* 16-formula-unit rock-salt MgO supercell with 2 B_Mg and 1 V_Mg, lowest-energy configuration found, zero stress, space group Fmm2: r²SCAN+rVV10 (remark: not checked against measurements) effective coordination number (ECN) of boron 3, maximum B displacement from the ideal position 1.08 angstrom, maximum O displacement from the ideal position 0.49 angstrom